Relaxed structures from a DFT study of these cases:
- HfCl4 adsorbed on a full inhibitor layer of (dimethylamino)trimethylsilane (bound by SiMe3(NMe2) → SiC3H9* + C2H6N*; 1.1 per nm²) on Mo(110), with half a layer of O in threefold hollows (2×1)
- the reaction HfCl4 → HfCl3* + Cl* at a full inhibitor layer of (dimethylamino)trimethylsilane (bound by SiMe3(NMe2) → SiC3H9* + C2H6N*; 1.1 per nm²) on Mo(110), with half a layer of O in threefold hollows (2×1)
- HfCl4 adsorbed on a full inhibitor layer of (dimethylamino)trimethylsilane (bound by SiMe3(NMe2) → SiC3H9* + C2H6N*; 1.1 per nm²), less one molecule per cell, on Mo(110), with half a layer of O in threefold hollows (2×1)
- the reaction HfCl4 → HfCl3* + Cl* at a full inhibitor layer of (dimethylamino)trimethylsilane (bound by SiMe3(NMe2) → SiC3H9* + C2H6N*; 1.1 per nm²), less one molecule per cell, on Mo(110), with half a layer of O in threefold hollows (2×1)

They can include metastable forms and reference structures, such as a clean host or a free molecule. Learned potentials proposed many of the starting structures, and made any amorphous part.

A slab (C5Cl4H15HfMo104NO13Si), relaxed in r2SCAN+rVV10 with the first 52 atoms held:
144
Lattice="13.7045 0 0 -5.4097 13.2607 0 0 0 25" pbc="T T F"
Mo 2.164 0.51 6
Mo 9.016 0.51 6
Mo -0.361 1.53 6
Mo 6.492 1.53 6
Mo 3.967 2.55 6
Mo 10.819 2.55 6
Mo 1.443 3.57 6
Mo 8.295 3.57 6
Mo -1.082 4.59 6
Mo 5.77 4.59 6
Mo 3.246 5.61 6
Mo 10.098 5.61 6
Mo 0.721 6.63 6
Mo 7.573 6.63 6
Mo -1.803 7.65 6
Mo 5.049 7.65 6
Mo 2.525 8.671 6
Mo 9.377 8.671 6
Mo 0 9.691 6
Mo 6.852 9.691 6
Mo -2.525 10.711 6
Mo 4.328 10.711 6
Mo 1.803 11.731 6
Mo 8.655 11.731 6
Mo -0.721 12.751 6
Mo 6.131 12.751 6
Mo 0 0 8.223
Mo 6.852 0 8.223
Mo 4.328 1.02 8.223
Mo 11.18 1.02 8.223
Mo 1.803 2.04 8.223
Mo 8.655 2.04 8.223
Mo -0.721 3.06 8.223
Mo 6.131 3.06 8.223
Mo 3.606 4.08 8.223
Mo 10.459 4.08 8.223
Mo 1.082 5.1 8.223
Mo 7.934 5.1 8.223
Mo -1.443 6.12 8.223
Mo 5.41 6.12 8.223
Mo 2.885 7.14 8.223
Mo 9.737 7.14 8.223
Mo 0.361 8.161 8.223
Mo 7.213 8.161 8.223
Mo -2.164 9.181 8.223
Mo 4.688 9.181 8.223
Mo 2.164 10.201 8.223
Mo 9.016 10.201 8.223
Mo -0.361 11.221 8.223
Mo 6.492 11.221 8.223
Mo -2.885 12.241 8.223
Mo 3.967 12.241 8.223
Mo 2.178 0.508 10.419
Mo -0.345 1.548 10.418
Mo 10.836 2.556 10.43
Mo 8.315 3.562 10.429
Mo 5.792 4.58 10.443
Mo 3.269 5.597 10.442
Mo 0.751 6.633 10.435
Mo -1.772 7.654 10.413
Mo 6.885 9.7 10.446
Mo 4.354 10.713 10.415
Mo 1.832 11.727 10.426
Mo -0.711 12.735 10.42
Mo 9.027 0.509 10.478
Mo 6.504 1.521 10.483
Mo 3.985 2.547 10.494
Mo 1.469 3.574 10.498
Mo -1.068 4.592 10.48
Mo 10.11 5.61 10.472
Mo 7.583 6.62 10.481
Mo 5.075 7.651 10.479
Mo 2.534 8.666 10.489
Mo 9.375 8.679 10.457
Mo 0.02 9.684 10.482
Mo -2.527 10.711 10.492
Mo 8.68 11.752 10.47
Mo 6.137 12.759 10.476
Mo 0.151 0.033 12.602
Mo 4.301 1.019 12.576
Mo 11.303 1.057 12.631
Mo 8.763 2.069 12.631
Mo -1.293 6.151 12.628
Mo 9.902 7.153 12.593
Mo 4.809 9.215 12.61
Mo 2.331 10.224 12.612
Mo -0.22 11.243 12.606
Mo 6.797 0.021 12.679
Mo 1.751 2.035 12.678
Mo -0.758 3.067 12.691
Mo 6.277 3.148 12.674
Mo 3.728 4.143 12.694
Mo 10.426 4.076 12.681
Mo 1.229 5.127 12.665
Mo 7.91 5.132 12.666
Mo 5.393 6.169 12.663
Mo 2.862 7.167 12.676
Mo 0.332 8.152 12.704
Mo -2.184 9.188 12.658
Mo 6.455 11.269 12.66
Mo 3.896 12.247 12.69
Mo -2.77 12.256 12.723
Mo 7.315 8.224 12.763
Mo 8.959 10.185 12.784
O 8.433 0.454 13.812
O 0.894 3.505 13.819
O -1.619 4.55 13.801
O 9.549 5.519 13.794
O 4.486 7.603 13.823
O -0.55 9.638 13.784
O -3.065 10.565 13.845
O 8.072 11.76 13.822
O 5.549 12.711 13.798
O 5.808 1.396 13.938
O 3.355 2.364 13.908
O 7.009 6.518 13.852
O 1.9 8.595 14.067
N 8.232 9.035 14.511
H 10.092 7.984 14.688
Cl 5.296 4.216 14.96
H 6.482 10.153 15.015
C 9.217 8.289 15.293
Cl -1.836 12.835 15.283
C 7.287 9.591 15.494
Hf 4.516 1.829 15.609
H 8.775 7.386 15.726
H 3.293 6.389 15.845
Si 2.012 8.52 15.781
H 1.549 6.081 15.88
H 4.357 9.292 15.86
H 3.242 10.672 15.896
H 6.832 8.775 16.067
H 9.636 8.921 16.082
C 2.34 6.748 16.236
H -0.428 8.478 16.233
H 7.806 10.271 16.177
C 3.407 9.652 16.257
H 0.184 10.131 16.277
C 0.418 9.097 16.535
Cl 6.287 1.392 17.081
Cl 2.9 2.671 17.084
H 2.37 6.651 17.326
H 3.494 9.703 17.346
H 0.515 9.03 17.623

A slab (C5Cl4H15HfMo104NO13Si), relaxed in r2SCAN+rVV10 with the first 52 atoms held:
144
Lattice="13.7045 0 0 -5.4097 13.2607 0 0 0 25" pbc="T T F"
Mo 2.164 0.51 6
Mo 9.016 0.51 6
Mo -0.361 1.53 6
Mo 6.492 1.53 6
Mo 3.967 2.55 6
Mo 10.819 2.55 6
Mo 1.443 3.57 6
Mo 8.295 3.57 6
Mo -1.082 4.59 6
Mo 5.77 4.59 6
Mo 3.246 5.61 6
Mo 10.098 5.61 6
Mo 0.721 6.63 6
Mo 7.573 6.63 6
Mo -1.803 7.65 6
Mo 5.049 7.65 6
Mo 2.525 8.671 6
Mo 9.377 8.671 6
Mo 0 9.691 6
Mo 6.852 9.691 6
Mo -2.525 10.711 6
Mo 4.328 10.711 6
Mo 1.803 11.731 6
Mo 8.655 11.731 6
Mo -0.721 12.751 6
Mo 6.131 12.751 6
Mo 0 0 8.223
Mo 6.852 0 8.223
Mo 4.328 1.02 8.223
Mo 11.18 1.02 8.223
Mo 1.803 2.04 8.223
Mo 8.655 2.04 8.223
Mo -0.721 3.06 8.223
Mo 6.131 3.06 8.223
Mo 3.606 4.08 8.223
Mo 10.459 4.08 8.223
Mo 1.082 5.1 8.223
Mo 7.934 5.1 8.223
Mo -1.443 6.12 8.223
Mo 5.41 6.12 8.223
Mo 2.885 7.14 8.223
Mo 9.737 7.14 8.223
Mo 0.361 8.161 8.223
Mo 7.213 8.161 8.223
Mo -2.164 9.181 8.223
Mo 4.688 9.181 8.223
Mo 2.164 10.201 8.223
Mo 9.016 10.201 8.223
Mo -0.361 11.221 8.223
Mo 6.492 11.221 8.223
Mo -2.885 12.241 8.223
Mo 3.967 12.241 8.223
Mo 2.185 0.51 10.434
Mo -0.337 1.551 10.42
Mo 10.844 2.561 10.422
Mo 8.322 3.569 10.425
Mo 5.78 4.586 10.439
Mo 3.267 5.596 10.449
Mo 0.753 6.63 10.421
Mo -1.772 7.652 10.413
Mo 9.368 8.677 10.449
Mo 6.88 9.701 10.433
Mo 4.349 10.717 10.412
Mo 1.822 11.725 10.428
Mo -0.71 12.734 10.444
Mo 9.029 0.514 10.477
Mo 6.499 1.515 10.479
Mo 3.988 2.551 10.501
Mo 1.474 3.567 10.503
Mo -1.061 4.594 10.479
Mo 10.112 5.612 10.469
Mo 7.571 6.621 10.485
Mo 5.071 7.651 10.47
Mo 2.529 8.664 10.491
Mo 0.018 9.677 10.486
Mo -2.522 10.711 10.497
Mo 8.674 11.756 10.463
Mo 6.138 12.764 10.474
Mo 0.158 0.039 12.612
Mo 11.311 1.065 12.634
Mo 8.82 2.06 12.616
Mo 6.279 3.126 12.642
Mo -1.297 6.152 12.621
Mo 9.899 7.149 12.586
Mo 4.812 9.234 12.593
Mo 2.301 10.254 12.614
Mo 6.85 0.051 12.655
Mo 4.312 0.971 12.655
Mo 1.766 2.042 12.7
Mo -0.747 3.068 12.695
Mo 10.436 4.086 12.674
Mo 3.758 4.187 12.731
Mo 7.903 5.136 12.664
Mo 1.202 5.152 12.654
Mo 5.374 6.174 12.676
Mo 2.829 7.198 12.667
Mo 0.324 8.179 12.692
Mo 7.288 8.231 12.748
Mo -2.189 9.189 12.652
Mo -0.209 11.27 12.684
Mo 6.454 11.276 12.654
Mo -2.827 12.227 12.695
Mo 3.91 12.24 12.688
Mo 8.928 10.17 12.771
O 8.461 0.446 13.811
O 0.9 3.528 13.819
O -1.618 4.549 13.802
O 9.55 5.522 13.787
O 6.979 6.536 13.845
O 4.469 7.63 13.787
O -0.584 9.579 13.821
O -3.121 10.529 13.832
O 8.068 11.763 13.82
O 5.565 12.722 13.799
O 5.879 1.401 13.954
O 3.303 2.293 14.046
O 1.906 8.649 14.064
N 8.189 9.034 14.503
H 10.048 7.985 14.689
Cl -1.4 12.562 14.708
H 6.438 10.154 14.995
Cl 7.132 3.685 15.142
Hf 4.875 2.6 15.24
Cl 3.943 4.884 15.293
C 9.164 8.279 15.287
C 7.238 9.588 15.479
H 8.718 7.37 15.702
Si 1.827 8.703 15.778
H 1.606 11.171 15.789
H 1.17 6.311 15.927
H -0.254 7.363 15.887
H 6.773 8.771 16.043
H 9.573 8.902 16.09
H 4.165 9.409 16.11
H 0.041 10.404 16.085
H 4.052 7.651 16.228
H 7.754 10.263 16.169
C 0.762 7.263 16.279
C 1.107 10.336 16.293
C 3.545 8.583 16.472
Cl 4.73 1.752 17.414
H 0.693 7.207 17.369
H 1.263 10.471 17.368
H 3.48 8.675 17.56
